Simulation summary

[PBEsol] InGa₃P₂As₂ (P3m1, No. 156): lowest optical phonon at the zone centre (negative if imaginary) = 45.81 cm⁻¹
[PBEsol] MgGa2PbN4 (I-42m), on the lattice of MgGa2SnN4 (remark: without LO-TO splitting): highest zone-center phonon = 630 cm⁻¹